Calculated properties

Ga3 Pt1 Sc2 (No. 156) by r²SCAN -> states at the Fermi level per eV per atom of its element (Sc 3d) 0.83, states at the Fermi level per eV per atom of its element (Pt 5d) 0.31, states at the Fermi level per eV per atom of its element (Ga 4s) 0.034, states at the Fermi level per eV per atom of its element (Ga 4p) 0.32
N2 O1 Ti2 (No. 1) by r²SCAN -> electron effective mass 0.97 electron masses
distrontium diborate (Sr2B2O5) (No. 14) by r²SCAN -> electron mass (at 41° from the normal to the bc plane) 0.44 m_e, electron mass (at 41° from c) 0.52 m_e, electron mass (along b) 0.59 m_e
Ba2PF (P3m1) by r2SCAN+rVV10 -> mean Bader basin volume (Ba) 32.8 Å³, mean Bader basin volume (P) 43.1 Å³, mean Bader basin volume (F) 20.7 Å³